Computed values

When the O atom (of those within 4 Å) whose 1s level changes most at an O vacancy (charge 0) in amorphous In-Ga-Zn oxide (In:Ga:Zn = 2:3:1) is calculated with r²SCAN with a full core hole (remark: such values missed their lab check; a learned potential made the glass; some sites may ionize in a larger cell; some sites include a lasting rearrangement of the glass), the 1σ spread in the O K-edge centroid shift across 32 sites is 0.28 eV, the O K-edge absorption centroid shift relative to the same atom without the defect, averaged over the 6 sites coordinated by 2 In and 1 Ga is -0.01 eV, the averaged shift in the mean absorption energy of the O K edge relative to the same atom without the defect, 3 sites bonded to 2 In, 1 Ga and 1 Zn is 0.06 eV, the O K-edge absorption centroid shift relative to the same atom without the defect, averaged over the 3 sites coordinated by 3 In and 1 Zn is -0.04 eV, the O K-edge absorption centroid shift relative to the same atom without the defect, averaged over the 5 sites coordinated by 1 In and 2 Ga is -0.06 eV and the averaged shift in the mean absorption energy of the O K edge relative to the same atom without the defect, 4 sites bonded to 1 In, 1 Ga and 1 Zn is -0.08 eV.

When the O atom (of those within 4 Å) whose 1s level changes most at an O vacancy (charge +2) in amorphous In-Ga-Zn oxide (In:Ga:Zn = 2:1:1) is calculated with r²SCAN with half a core hole (remark: such values missed their lab check; a learned potential made the glass; some sites aren't minima in HSE06; some sites include a lasting rearrangement of the glass), the 1σ spread in the O K-edge centroid shift across 34 sites is 0.27 eV, the O K-edge absorption centroid shift relative to the same atom without the defect, averaged over the 4 sites coordinated by 2 In and 1 Ga is -0.19 eV, the averaged shift in the mean absorption energy of the O K edge relative to the same atom without the defect, 4 sites bonded to 2 In, 1 Ga and 1 Zn is -0.14 eV, the O K-edge absorption centroid shift relative to the same atom without the defect, averaged over the 3 sites coordinated by 2 In and 2 Zn is -0.12 eV, the O K-edge absorption centroid shift relative to the same atom without the defect, averaged over the 3 sites coordinated by 3 In and 1 Ga is -0.35 eV and the averaged shift in the mean absorption energy of the O K edge relative to the same atom without the defect, 6 sites bonded to 1 In, 1 Ga and 1 Zn is 0.04 eV.